Simulation summary

Q: What does r2SCAN+U give for Al<sub>2</sub>Ni<sub>2</sub>O<sub>5</sub> (C2/m, monoclinic) (remark: the magnetic order is undecided)?
A: The maximum local magnetic moment is 1.72 μB, the saturation magnetization is 0.14 T and the min(E<sub>non</sub>-FM) − E<sub>FM</sub> is -63 meV per magnetic atom.

Q: What does r2SCAN, harmonic give for Ca<sub>5</sub>Cs<sub>2</sub>ClF<sub>11</sub> (Cmmm, orthorhombic)?
A: The r2SCAN-calculated lowest optical vibrational frequency at Γ (minus sign for imaginary modes) is 18 1/cm, the highest optical phonon frequency at the Gamma point calculated with r2SCAN without LO/TO splitting is 455 1/cm, the lowest cell-doubling phonon frequency (r2SCAN, negative if imaginary) is 10 1/cm, the largest imaginary phonon frequency (r2SCAN, given as negative, 0 if none) is 0 1/cm, the max. phonon freq. (r2SCAN) is 461 1/cm and the mode-averaged phonon frequency ω<sub>avg</sub> from the r2SCAN meta-GGA is 221 1/cm.

Task: estimate the r2SCAN+rVV10 result for Ge3As2Se3 (P1).
Answer: net magnetic moment μ 0.0 Bohr magnetons per atom

Q: What does PET-OMat, harmonic, on a structure that the potential relaxed and DFT didn't give for ErYO<sub>6</sub>Se (Cc, monoclinic)?
A: The lowest Γ-point optical phonon frequency from a machine-learned potential (negative if imaginary) is 73 1/cm, the highest zone-centre mode wavenumber from an ML force field neglecting LO/TO splitting is 842 1/cm, the minimum phonon frequency over cell-doubling q-points with a machine-learned interatomic potential (negative values denote imaginary frequencies) is 43 1/cm, the largest imaginary phonon frequency from a machine-learning potential (given as negative, 0 if none) is 0 1/cm, the phonon ω<sub>max</sub> (MLIP) is 863 1/cm and the MLIP-predicted mean phonon wavenumber is 346 1/cm.

Q: What does DFT-r2SCAN give for SnNbRh<sub>2</sub> (I4/mmm, tetragonal)?
A: The bulk modulus K is 212 GPa.

Task: estimate the DFT-PBEsol result for Pb<sub>8</sub>Pd<sub>3</sub>Ni<sub>5</sub>CoZr<sub>8</sub> (R3m, rhombohedral).
Answer: enthalpy of formation -0.4 eV atom⁻¹

Q: What does DFT-r2SCAN give for Ir<sub>8</sub>Rh<sub>8</sub>Sc<sub>6</sub>Si<sub>7</sub> (Fm-3m, cubic)?
A: The net magnetic moment μ is 0.0 Bohr magnetons per atom.

Task: estimate the DFT-r2SCAN result for VY<sub>5</sub>B<sub>6</sub>C<sub>3</sub> (P3m1, trigonal).
Answer: bulk modulus K 165 GPa